Simulation summary

When the reactant complex of the gas-phase reaction MoO2(acac)2 + SiH(NH2)3 → MoH(O)2(acac) + Si(NH2)3(OC(CH3)(CHC(O)(CH3))) (singlet; second reactant: a molecular model of a hydride on nitride; surface modeled: silicon nitride; acac: acetylacetonate) is calculated with ωB97X-D3(BJ), the entropy relative to the separated reactants at 298 K and 1 bar is -164.1 J/(mol K) and the Hirshfeld charge of the first reactant fragment is 0.07 e.
We ran ωB97X-D3(BJ) on an intermediate of the gas-phase ligand exchange WO2Cl2 + BBr3 → WO2BrCl + BBr2Cl (singlet, whose only reacting bonds are the old W-Cl and the new W-Br, off the path) and found that its entropy relative to the separated reactants at 298 K and 1 bar is -170.8 J/(mol K), its r_W–Br (extra reactant–reactant bond) is 3.12 Å, its bond order (Mayer) of the additional W···Br bonding interaction between the reactants is 0.21, its r_O–B (extra reactant–reactant bond) is 1.34 Å, its bond order (Mayer) of the additional O···B bonding interaction between the reactants is 1.39 and its Hirshfeld charge of the first reactant fragment is -0.05 e.
We ran ωB97X-D3(BJ) on an intermediate of the gas-phase ligand exchange Sc(Me-amd)Cp2 + AlCl3 → Sc(Me-amd)CpCl + AlCpCl2 (singlet, with both the old and the new bonds; Me-amd: N,N'-dimethylacetamidinate) and found that its entropy relative to the separated reactants at 298 K and 1 bar is -192.4 J/(mol K) and its Hirshfeld charge of the first reactant fragment is 0.20 e.
When the reactant complex of the gas-phase protolysis TaH(NH2)2Cp2 + NH3 → Ta(NH2)3Cp2 + H2 (singlet) is calculated with ωB97X-D3(BJ), the entropy relative to the separated reactants at 298 K and 1 bar is -140.1 J/(mol K) and the Hirshfeld charge of the first reactant fragment is -0.20 e.
We ran ωB97X-D3(BJ) on the gas-phase AlF3···BBr3 adduct formed prior to ligand exchange to AlBrF2 and BBr2F (singlet) and found that its entropy relative to the separated reactants at 298 K and 1 bar is -141.3 J/(mol K) and its Hirshfeld charge of the first reactant fragment is -0.34 e.
When the product complex of the gas-phase protolysis Pt(CH3)3Cp + CH3C(O)OH → Pt(CH3C(O)O)(CH3)2Cp + CH4 (singlet) is calculated with ωB97X-D3(BJ), the entropy relative to the separated reactants at 298 K and 1 bar is -147.2 J/(mol K) and the Hirshfeld charge of the first reactant fragment is 0.34 e.
We ran ωB97X-D3(BJ) on the gas-phase InH2Cl···BH3 adduct formed prior to ligand exchange to InH3 and BH2Cl (singlet) and found that its entropy relative to the separated reactants at 298 K and 1 bar is -135.1 J/(mol K), its r_In–B (extra reactant–reactant bond) is 2.35 Å, its bond order (Mayer) of the additional In···B bonding interaction between the reactants is 0.38, its r_H–B (extra reactant–reactant bond) is 1.29 Å, its bond order (Mayer) of the additional H···B bonding interaction between the reactants is 0.61 and its Hirshfeld charge of the first reactant fragment is 0.24 e.
We ran ωB97X-D3(BJ) on the product complex of the gas-phase ligand exchange PtF6 + SiH3N(CH3)2 → Pt(N(CH3)2)F5 + SiH3F (triplet) and found that its entropy relative to the separated reactants at 298 K and 1 bar is -118.3 J/(mol K), its Hirshfeld charge of the first reactant fragment is -0.52 e and its total spin population on the atoms of the first reactant is 1.05.
We ran ωB97X-D3(BJ) on the reactant complex of the gas-phase abstraction Ni(Me-amd)2 + CH3 → Ni(CH3NC(CH3)NCH2)(Me-amd) + CH4 (doublet; Me-amd: N,N'-dimethylacetamidinate) and found that its entropy relative to the separated reactants at 298 K and 1 bar is -156.1 J/(mol K), its r_Ni–C (extra reactant–reactant bond) is 1.91 Å, its bond order (Mayer) of the additional Ni···C bonding interaction between the reactants is 0.93, its Hirshfeld charge of the first reactant fragment is 0.02 e and its total spin population on the atoms of the first reactant is 1.05.
We ran ωB97X-D3(BJ) on the reactant complex of the gas-phase abstraction Ni(tmeda)Cl2 + F → Ni(CH3N(CH3)CH2CHN(CH3)CH3)Cl2 + HF (doublet; tmeda: tetramethylethylenediamine) (remark: spin-contaminated) and found that its entropy relative to the separated reactants at 298 K and 1 bar is -153.5 J/(mol K), its r_Ni–F (extra reactant–reactant bond) is 1.81 Å, its bond order (Mayer) of the additional Ni···F bonding interaction between the reactants is 0.68, its Hirshfeld charge of the first reactant fragment is 0.30 e and its total spin population on the atoms of the first reactant is 0.99.
We ran ωB97X-D3(BJ) on an intermediate of the gas-phase ligand exchange Mo(CH2CHCH2)Cp(CO)2 + SiH3N(CH3)2 → Mo(N(CH3)2)Cp(CO)2 + SiH3CH2CHCH2 (singlet, with both the old and the new bonds, off the path) and found that its entropy relative to the separated reactants at 298 K and 1 bar is -218.5 J/(mol K) and its Hirshfeld charge of the first reactant fragment is 0.26 e.
When the prereaction complex for gas-phase formation of Ru(HCOO)F4 and HF from RuF5 and HCOOH by protonolysis (quartet) is calculated with ωB97X-D3(BJ), the entropy relative to the separated reactants at 298 K and 1 bar is -166.6 J/(mol K), the Hirshfeld charge of the first reactant fragment is -0.21 e and the total spin population on the atoms of the first reactant is 2.97.